{"compound": "gaseous Bi2F10 in the saturated vapor over solid BiF5", "system": "chain structure, space group I4/m, 1 formula unit per primitive cell", "method": "rev-vdW-DF2", "remark": "this method missed its lab check on differences between like compounds; melting and decomposition are ignored; the crystal's bond lengths may be wrong, to judge by measurements; this functional's sublimation energies depend on the pseudopotentials", "gas-phase mole fraction at the 1 Torr saturation temperature": 0.99}
{"compound": "gaseous GaC7H16N in the saturated vapor over solid Ga2(C5H10N)2(Me)4 (C5H10N has SMILES [NH-]C1CCCC1)", "system": "molecular crystal, space group P21, hypothetical packing copied from the Al analogue", "method": "r2SCAN+rVV10//rev-vdW-DF2", "remark": "the same calculation in rev-vdW-DF2 missed its lab check on differences between like compounds; melting and decomposition are ignored", "gas-phase mole fraction at the 1 Torr saturation temperature": 6.7e-06}